Calculated properties

Task: estimate the ωB97X-D3(BJ) result for the reactant complex of the gas-phase abstraction Ir(MeCp)(chd) + OH → Ir(cyclo[C(CH2)CHCHCHCH])(chd) + H2O (doublet; chd: 1,3-cyclohexadiene).
Answer: C-H internuclear distance for the bond broken in going from reactants to products 1.10 angstrom, bond order (Mayer) of the C–H bond broken on going from reactants to products 0.94, d(O–H) for the bond formed by the reaction 2.33 angstrom and O-H Mayer bond order (bond formed by the reaction) 0.03

Task: estimate the ωB97X-D3(BJ) result for the transition state of the gas-phase abstraction Ir(acac)(cod) + OH → Ir(CH3C(O)CHC(CH2)O)(cod) + H2O (doublet path; acac: acetylacetonate, cod: 1,5-cyclooctadiene).
Answer: breaking C–H bond length 1.49 angstrom, Mayer bond order for the C-H bond being cleaved 0.45, bond-forming O···H distance 1.21 angstrom and Mayer bond order of the developing oxygen–hydrogen bond 0.48